Simulation summary

amorphous 10:1:1 indium-gallium-zinc oxide, O atom (bonded to 2 In, 1 Ga and 1 Zn; 3.24 Å from the defect) at interstitial H (charge -1; as a hydroxyl; nearest metals In at 2.5 Å, In at 2.6 Å, In at 2.7 Å, In at 2.7 Å and In at 3.0 Å) by LAK on r2SCAN geometries (remark: such values missed their lab check; a learned potential made the glass; it may ionize in a larger cell; metals trap two of the electrons, and in HSE06 such forms are almost never as stable as charge +1; includes a lasting rearrangement of the glass) => ¹⁷O quadrupole coupling C_Q (eQV_zz/h) -0.84 MHz
non-crystalline In-Zn oxide of metal composition In:Zn = 2:1, O atom (bonded to 2 In and 2 Zn at 2.01 to 2.28 Å), defect-free, quenched sample 6 by r2SCAN with semicore states (remark: such values missed their lab check; a learned potential made the glass) => ¹⁷O quadrupole coupling C_Q (eQV_zz/h) 1.84 MHz